1. diffusion of S toward the bulk at the Al/Rh-terminated RhAl(110) surface, 1.3 S atoms/nm², from its most stable site on the surface to that 2.15 to 4.3 Å deep: RPBE on rescaled rev-vdW-DF2 geometries (remark: not checked against measurements; the saddle leads to a state with a displaced host atom) effective barrier for the overall process, ZPE not included 6.24 eV
2. O_i near the a-HfO2/a-InGa3Zn2O8 interface, 1.0 Å into the amorphous InGa3Zn2O8 from interface 2, bonded to 1 Hf + 1 In + 2 O at charge +2, bonded to 2 Hf + 1 In at charge -2: HSE (remark: one site in one model; the glass itself may hold the carrier; the defect moves or rebonds away from this site; not converged with the cell's size; this method missed its lab check; includes rebonding) offset ΔQ of the potential energy minima in the configuration coordinate diagram, 0/-2 16.2 amu^½ Å
3. gaseous Ru(C6H6)(chd), name: (benzene)(1,3-cyclohexadiene)ruthenium: G0W0@ωB97X-D3(BJ)//ωB97X-D3(BJ) (remark: not checked against measurements) E_B of occupied level 1 (numbered from the HOMO, degenerate levels grouped) 6.8 eV, E_B of occupied level 2 (numbered from the HOMO, degenerate levels grouped) 7.1 eV, E_B of occupied level 3 (numbered from the HOMO, degenerate levels grouped) 7.7 eV, E_B of occupied level 4 (numbered from the HOMO, degenerate levels grouped) 7.8 eV, E_B of occupied level 5 (numbered from the HOMO, degenerate levels grouped) 8.3 eV, E_B of occupied level 6 (numbered from the HOMO, degenerate levels grouped) 10.3 eV
4. β-Si3N4(0001) with surface densities of 6.0 nm⁻² for NH2 and 6.0 nm⁻² for NH, band of the N-H stretch of hydrogen-bonded NH bonded to two Si (the lower in wavenumber of 2 such; one mode per cell) at the reacting site after the step N-H* + SiHCl3 → N-SiHCl2* + HCl, 1.5 nm² cell: rev-vdW-DF2 (remark: not checked against measurements; the product may have lower forms) infrared band strength per cell for out-of-plane polarisation 77 km/mol
5. adsorbate-free W (110) facet, surface W atom (bonded to 10 W, and to B and Cl of the adsorbate; level with the adsorbate-free surface's top heavy atom; one of 2 alike) beside the adsorbed product of the step BCl3 → BCl2* + Cl*, coverage 0.88 per nm²: r²SCAN ΔSCF on r²SCAN+rVV10 geometries (remark: its lab check passed, but had no case like this; the product may have lower forms) W 4f7/2 core-level binding energy relative to E_F (calibrated against one experimental peak) 31.26 eV, W 4f7/2 BE shift from the substrate signal -0.13 eV, W 4f7/2 initial-state shift vs. the substrate line 0.02 eV, core-hole screening contribution to the W 4f7/2 BE shift relative to the substrate signal -0.15 eV
6. gaseous GaBr3(NHMe2), name: tribromo(dimethylamine)gallium: G0W0@ωB97X-D3(BJ)//ωB97X-D3(BJ) E_B of occupied level 1 (numbered from the HOMO, degenerate levels grouped) 10.1 eV
7. wurtzite GaN, vacancy–Fe complex (V_Ga–Fe_Ga), net spin 6 μB at charge -2 and 5 μB at charge -3, in a metastable form at charge -3: HISS (remark: the spin is unsure) generalized coordinate change ΔQ, charge states -2/-3 1.70 amu^½ Å, ΔR_max between charge states -2 and -3 0.11 angstrom
8. monoclinic HfO2, Lu–Lu complex (Lu_Hf–Lu_Hf), net spin 1 μB at charge +1 and 0 μB at charge 0: DD-r²SCAN (remark: such values missed their lab check) effective mode energy in charge state +1, one-dimensional +1/0 configuration coordinate 25 meV, relaxation energy in charge state 0, from the equilibrium geometry of charge state +1 1.38 eV, Huang–Rhys factor in charge state 0, starting from the geometry of charge state +1 44, effective mode energy in charge state 0, one-dimensional +1/0 configuration coordinate 27 meV, emission linewidth at 0 K for electron capture by the +1 charge state 0.54 eV
9. gaseous BiF5, name: bismuth pentafluoride: G0W0@ωB97X-D3(BJ)//ωB97X-D3(BJ) (remark: not checked against measurements) E_B of occupied level 8 (numbered from the HOMO, degenerate levels grouped) 38.1 eV
10. clean MgO(100), ordered monolayer of the amine C6H7N (R-NH2 → RNH2*, R = phenyl), 3.79 molecules per nm², 2 per cell: rev-vdW-DF2 (remark: this kind of calculation missed its lab check; such tilts were far too large) avg. tail tilt vs. surface normal 40.5 °
11. Si0.5Ge0.5(100)-(2×1), with one Cl on each dimer atom, one impact of a neutral 15 eV Ar atom, incident along the normal, aimed at a point 0.1 Å from the highest Si atom, on a line that passes 0.64 Å from Cl 1.9 Å above the top and 0.10 Å from Si at the top, slab at 0 K: r²SCAN molecular dynamics (remark: not checked against measurements; one trajectory, not a mean) Ar kinetic energy after reflection 0.22 eV, fraction of incident energy retained by the reflected Ar 1.4 %, θ_f (scattered Ar, from normal) 33 °, scattering angle of reflected Ar relative to the incident direction 147 °
12. SiHI adsorbed on Si-terminated HfSi(210) (axes b < c < a): rev-vdW-DF2 (remark: this method missed its lab check) reaction energy to form it from the gases SiH4, HI and H2 -2.05 eV
13. gas-phase reaction Ta(SiH3)Cl4 → TaCl4 + SiH3: a collision-limit estimate on ωB97M(2)//PBE0-D3(BJ) (remark: not checked against measurements) log10 of the upper-bound first-order rate constant (s⁻¹) in the high-pressure limit at 200 °C -2.9, log10 of the upper-bound first-order rate constant (s⁻¹) in the high-pressure limit at 300 °C 0.7
14. monoclinic (P21/c) Hf0.5Zr0.5O2 with Sr on 6.25% of the cation sites and W on 6.25% of the cation sites, stress-free, one quasi-random Hf14Zr14Sr2W2O64 cell: r²SCAN (remark: not checked against measurements) energy relative to the polar o-phase (Pca2_1) -35.1 meV per formula unit
15. cuprite Cu2O, vacancy–Zn complex (V_O–Zn_Cu), charge -1: r²SCAN (remark: such values missed their lab check, which had only other elements) Cu 2p XPS binding energy shift from the pristine host (initial-state approximation, one atom 1.9 Å away from the defect center) -0.39 eV, Cu 2p XPS binding energy shift from the pristine host (initial-state approximation, one atom 2.0 Å away from the defect center) -0.41 eV, Cu 2p XPS binding energy shift from the pristine host (initial-state approximation, one atom 2.2 Å away from the defect center) -0.53 eV, initial-state ΔE_B(Cu 2p) w.r.t. perfect crystal (avg. of 2 atoms at r = 3.1 Å from defect center, lower-valued of 2 site types at this r) -0.44 eV, initial-state Cu 2p core-level shift (CLS, binding-energy scale) from pristine bulk for one atom in the shell 3.1 Å from the defect center, higher in value of the shell's 2 site classes -0.31 eV, Cu 2p XPS binding energy shift from the pristine host (initial-state approximation, one atom 3.2 Å away from the defect center) -0.27 eV
16. normal Hf–O bond near the HfO2/GaAs interface on the (110) face, 1.8 Å into the amorphous HfO2 from interface 1, the upper (110) face of GaAs against HfO2, total charge 0, reaction: Hf-O + H2 → Hf-H + H-O: r²SCAN + transition-state theory with a kT/h prefactor (remark: one path at one site in one model; the reactants have a lower arrangement; not checked against measurements) lg(k_f/s⁻¹), ZPE-corrected, at 125 °C 1.1, lg(k_f/s⁻¹), ZPE-corrected, at 400 °C 6.1
17. bare TiN(100), Hf atom (bonded to 4 N, and to N of the surface) of intact adsorbed Hf(NEtMe)4, coverage 0.56 per nm²: PBEsol ΔSCF on r²SCAN+rVV10 geometries (remark: its lab check passed, but had no case like this; its calibration, in a metal, may not carry over; less sure for a transition metal in a compound) Hf 4f7/2 core-level binding energy relative to E_F (calibrated against one experimental peak) 15.82 eV
18. HCOOH adsorbed on fluorinated bixbyite Y2O3(111), with 3.1 bridging F per nm², coverage 0.52 per nm², intact: r²SCAN+rVV10 (remark: at best metastable, as a reacted form is lower in r2SCAN+rVV10) shortest bond length between an O atom of the adsorbate and an Y atom of the surface 2.24 angstrom, shortest bond length between an C atom of the adsorbate and an O atom of the surface 1.44 angstrom, largest C-O bond length change, adsorbed minus free molecule 0.147 angstrom, largest O-H bond length change, adsorbed minus free molecule -0.006 angstrom, largest C-H bond length change, adsorbed minus free molecule 0.006 angstrom
19. V_As–2H complex near the Al2O3/As-terminated In0.5Ga0.5As(001) interface, 1.1 Å into the In0.5Ga0.5As from interface 1, the upper As-terminated (001) face of In0.5Ga0.5As against Al2O3: HSE (remark: one site in one model; the passivant doesn't stay bonded at the defect; its depth differs with its charge) spin-only total magnetic moment of the supercell, charge state +4 1 Bohr magnetons, largest atomic Hirshfeld spin population, on In, charge state +4 0.42 Bohr magnetons
20. alpha-Al2O3 (space group R-3c), Se on O's site, charge +1, spin 1/2, about C2 symmetry, nucleus: Al with 6 O at 1.85 to 2.04 Å, 4.74 Å from the atom with the most spin, mean of 2 alike: DD-PBE0 on HSE06 geometries (remark: this charge is never the stable one) e²qQ/h of ²⁷Al 3.18 MHz, net spin within the atom's Voronoi cell 0.004 electrons
21. amorphous In2O3, O atom (bonded to 3 In; 3.95 Å from the defect) at an O vacancy (charge +2; the missing O was bonded to 4 In; nearest metals In at 2.4 Å, In at 2.4 Å, In at 2.4 Å, In at 2.5 Å and In at 3.1 Å): HSE06 on r²SCAN geometries (remark: such values missed their lab check; a learned potential made the glass) ¹⁷O quadrupolar coupling constant C_Q 4.71 MHz
22. zinc-blende GaAs (space group F-43m), interstitial Cr, charge +1, 5 unpaired electrons, no free-carrier scattering, 1e20 defects/cm³: PBEsol (partly with r²SCAN force constants) + T-matrix and Boltzmann transport (remark: the same calculation in r2SCAN missed its lab check on dopants that give free carriers; the defect's scattering is probably a little low; leaves out scattering by the defect's spin or reorientation) average phonon-defect scattering rate at 0.5 THz due to force-constant changes only 0.026 ns⁻¹, average phonon-defect scattering rate at 1 THz due to force-constant changes only 0.57 ns⁻¹, average phonon-defect scattering rate at 1.5 THz due to force-constant changes only 9.9 ns⁻¹, average phonon-defect scattering rate at 2 THz due to force-constant changes only 49 ns⁻¹, average phonon-defect scattering rate at 3 THz due to force-constant changes only 42 ns⁻¹, average phonon-defect scattering rate at 4 THz due to force-constant changes only 39 ns⁻¹
23. AlN(0001) surface with three F atoms per four surface Al atoms, N atom (bonded to 2 H and C, and to Al of the surface; donating 2 H bonds to F) of intact adsorbed aniline, coverage 1.00 per nm²: r²SCAN ΔSCF on r²SCAN+rVV10 geometries (remark: its lab check passed, but had no case like this; the slab has an unscreened polarization field; the slab's own field lowers the top's lines by roughly 0.55 eV against the substrate's; a bond of the surface opens) N 1s core-level binding energy (CLBE, from the surface's pre-adsorption vacuum level, aligned to one measured peak) 407.00 eV, N 1s BE shift from the substrate signal 3.67 eV, N 1s initial-state shift vs. the substrate line 2.58 eV
24. N absorbed interstitially just under the Si-terminated PtSi(011) surface, axes b < a < c, 1.3 N atoms/nm², most stable site 2.37 to 4.73 Å deep: BEEF-vdW on rescaled rev-vdW-DF2 geometries (remark: the same calculation in rev-vdW-DF2 missed its lab check on pure metals; reference state: metastable, as a structure with a displaced host atom lies lower) energy relative to adsorbed N 0.20 eV